Task: estimate the GGA-PBEsol result for neutral Ga on the P site (site 3 of 5) in trigonal Ga6P5As (space group P3m1) (36-atom cell) (remark: doubtful: the moment doesn't fit the electron count, so bands are partly filled on this k-mesh).
Answer: net spin magnetisation per cell 0.875 μ_B and largest local magnetic moment (spin contribution) 0.129 μ_B

Q: What does LDA give for As incorporated on the S sublattice in monoclinic ZrHf2S2Se4 (space group Cm) (1 in 6) (remark: doubtful)?
A: The net spin magnetisation per cell is 0.001 μ_B and the largest local magnetic moment (spin contribution) is 0.000 μ_B.

Q: What does LDA give for Se incorporated on the Br sublattice in trigonal ordered CdCl1.5Br0.5 (space group P3m1) (1 in 4) (remark: doubtful: the moment doesn't fit the electron count, so bands are partly filled on this k-mesh)?
A: The net spin magnetisation per cell is 0.780 μ_B and the largest local magnetic moment (spin contribution) is 0.297 μ_B.

Task: estimate the r²SCAN result for Al incorporated on the Si sublattice (site 3 of 4) in trigonal GeSi2C3 (space group P3m1) (25% Al) (remark: doubtful).
Answer: net spin magnetisation per cell 0.260 μ_B and largest local magnetic moment (spin contribution) 0.132 μ_B

Task: estimate the r²SCAN result for Sb incorporated on the Te sublattice in rhombohedral HgCdSTe (space group R3m) (1 in 7) (remark: doubtful).
Answer: net spin magnetisation per cell 0.250 μ_B and largest local magnetic moment (spin contribution) 0.047 μ_B

Q: What does GGA-PBEsol give for Al incorporated on the Zn sublattice in LiNbO3-type zinc metatitanate (25% Al)?
A: The net spin magnetisation per cell is 1 μ_B and the largest local magnetic moment (spin contribution) is 0.294 μ_B.

Task: estimate the GGA-PBEsol result for Pb incorporated on the Al sublattice in trigonal AlInCu2O4 (space group P-3m1) (1 in 4) (remark: doubtful).
Answer: net spin magnetisation per cell 0.109 μ_B and largest local magnetic moment (spin contribution) 0.022 μ_B

Task: estimate the GGA-PBE result for a neutral Al monovacancy (site 2 of 4) in monoclinic Al2InN3 (space group Cm) (36-atom cell).
Answer: net spin magnetisation per cell 3 μ_B and largest local magnetic moment (spin contribution) 0.471 μ_B